First-principles data

r2SCAN run on intermetallic Y4Ag3Zn in P4/mmm, tetragonal, (110) surface plane, 5.0-Å-thick slab finished: work function = 3.32 eV
TASK run on D019 Co3Pt in P63/mmc, (0001) surface, 8.2 Å film finished: work function = 4.53 eV
HSE06 run on Ga6Sn in P4/nbm, (101) surface, 9.4 Å film finished: work function = 4.22 eV
r²SCAN+SOC run on intermetallic TiNb3 in Fm-3m, cubic, (110) surface plane, 9.2-Å-thick slab finished: work function = 4.53 eV
GAM run on intermetallic NiPt, thin film exposing the (001) face, with a thickness of about 8 Å (remark: doubtful) finished: work function = 5.06 eV
WC run on LaYCo2 in Amm2, (010) surface, 8.0 Å film finished: work function = 2.34 eV
r2SCAN run on intermetallic CaRhPtGa2 in P4/nmm, tetragonal, (100) surface plane, 4.2-Å-thick slab finished: work function = 3.90 eV
HSEsol run on orthorhombic Ti3Sn, (010) surface plane, 5.2-Å-thick slab finished: work function = 4.37 eV
HSE06 run on magnesium lanthanum arsenide (Mg2LaAs2), thin film exposing the (10-11) face, around 10 Å in thickness, indices relative to the ordered structure's axes, outermost As exchanged for Sb finished: work function = 4.65 eV
MVS run on intermetallic PdNi5 in P-3m1, trigonal, (10-10) surface plane, 8.8-Å-thick slab finished: work function = 4.74 eV
HSE12s run on tantalum tungsten boride (Ta2WB2), thin film exposing the (100) face, around 12 Å in thickness, indices relative to the ordered structure's axes, outermost Ta exchanged for Mo finished: work function = 4.63 eV
r²SCAN+D3(BJ) run on vanadium tin selenide (VSn2Se6) in R-3, rhombohedral, isolated sheet, 1 monolayer (remark: not the ground state; doubtful) finished: work function = 5.95 eV